Calculated properties

PBEsol run on In6Se3Te2S, nanosheet finished: average in-plane Young's modulus of the sheet = 47.76 N/m
PBE run on HfSSe, sheet finished: average in-plane Young's modulus of the sheet = 71.80 N/m
SevenNet-l3i5 (machine-learned potential) run on ordered Ta0.75Nb0.25S2, nanosheet finished: average in-plane Young's modulus of the sheet = 74.55 N/m
r²SCAN run on NbSn3S8, nanosheet finished: average in-plane Young's modulus of the sheet = 66.49 N/m
PET-MAD-S 1.6 (machine-learned potential) run on MoS2 (molybdenum disulfide), nanosheet finished: average in-plane Young's modulus of the sheet = 126.4 N/m
PET-OMat-S+D3(BJ) (machine-learned potential) run on BiI3, sheet finished: average in-plane Young's modulus of the sheet = 12.12 N/m
MACE-MPA-0 (machine-learned potential) run on PbICl (lead chloride iodide), nanosheet finished: average in-plane Young's modulus of the sheet = 15.15 N/m
PBE+D4 run on HAlSO, nanosheet finished: average in-plane Young's modulus of the sheet = 151.6 N/m
PET-OMAD-S (machine-learned potential) run on In3Ga3S3TeSe2, nanosheet finished: average in-plane Young's modulus of the sheet = 55.92 N/m
PET-MAD-S 1.6 (machine-learned potential) run on ordered In0.5Ga0.5S0.5Se0.5, nanosheet finished: average in-plane Young's modulus of the sheet = 63.90 N/m
LDA run on Al3BN4, nanosheet finished: average in-plane Young's modulus of the sheet = 139.8 N/m
PBEsol run on H2MnO2, nanosheet finished: average in-plane Young's modulus of the sheet = 45.36 N/m, largest atomic spin magnetic moment = 4.147 μ_B
PET-MAD-S 1.6 (machine-learned potential) run on Ga2SSe, sheet finished: average in-plane Young's modulus of the sheet = 78.58 N/m
r²SCAN run on BiSbI6, nanosheet finished: average in-plane Young's modulus of the sheet = 12.57 N/m
MACE-MPA-0 (machine-learned potential) run on Pb3I5Cl, nanosheet finished: average in-plane Young's modulus of the sheet = 14.81 N/m
LDA run on ordered SnGePI0.5Br0.5, nanosheet finished: average in-plane Young's modulus of the sheet = 67.79 N/m
PBEsol run on Sn3GeC4, sheet finished: average in-plane Young's modulus of the sheet = 107.3 N/m
PBE run on InGa2Al3Te6, nanosheet finished: average in-plane Young's modulus of the sheet = 51.61 N/m
MACE-MPA-0 (machine-learned potential) run on GaSe (gallium selenide), nanosheet finished: average in-plane Young's modulus of the sheet = 63.62 N/m
PET-OMat-S (machine-learned potential) run on Al4Ga2Se3S3, nanosheet finished: average in-plane Young's modulus of the sheet = 68.79 N/m
PET-OMat-S+D3(BJ) (machine-learned potential) run on ordered In0.5Al0.5Te, nanosheet finished: average in-plane Young's modulus of the sheet = 47.32 N/m
r²SCAN run on ordered GaTe0.5Se0.5, nanosheet finished: average in-plane Young's modulus of the sheet = 68.51 N/m
MACE-MPA-0 (machine-learned potential) run on ordered AlTe0.25Se0.25S0.5, nanosheet finished: average in-plane Young's modulus of the sheet = 48.20 N/m
PBEsol run on MgBr2, sheet finished: average in-plane Young's modulus of the sheet = 29.39 N/m
PET-OMat-S (machine-learned potential) run on Hf2SeS3, sheet finished: average in-plane Young's modulus of the sheet = 70.55 N/m
PBEsol run on CdPb2Br6, sheet finished: average in-plane Young's modulus of the sheet = 16.93 N/m
PBEsol run on ordered Ta0.5Nb0.5S2, nanosheet finished: average in-plane Young's modulus of the sheet = 101.4 N/m
PBE run on ordered In0.25Ga0.75Te0.5Se0.25S0.25, nanosheet finished: average in-plane Young's modulus of the sheet = 53.62 N/m, mixing enthalpy ΔH_mix with respect to In4Te2SeS and Ga4Te2SeS in the same 2D structure = 17.53 meV atom⁻¹
r2SCAN+D3(BJ) run on MoW2S3Te3, nanosheet finished: average in-plane Young's modulus of the sheet = 116.4 N/m
r²SCAN run on Hf2ZrSe3S3, nanosheet finished: average in-plane Young's modulus of the sheet = 76.38 N/m
PBE+D3(BJ) run on GeC (germanium carbide), nanosheet finished: average in-plane Young's modulus of the sheet = 141.8 N/m
PBEsol run on ZrSn2S6, sheet finished: average in-plane Young's modulus of the sheet = 56.10 N/m